compound	symmetry	system	theory	long-wave refractive index by independent particles with spin-orbit coupling	long-wave birefringence by independent particles with spin-orbit coupling
AuGaO3	Pmma	gap: HSE06, wavelength: 589, thickness: 500	PBE with spin-orbit coupling, by independent particles and with the shift to HSE06's gap, at long wavelengths	2.29	0.520
Cs2BiReO6	R3m	gap: HSE06, wavelength: 589, thickness: 500	PBE with spin-orbit coupling, by independent particles and with the shift to HSE06's gap, at long wavelengths	1.93	0.019
cubic LiZnSb	-	gap: HSE06, wavelength: 2000, thickness: 500	r2SCAN with spin-orbit coupling, by independent particles and with the shift to HSE06's gap, at long wavelengths	3.65	0.000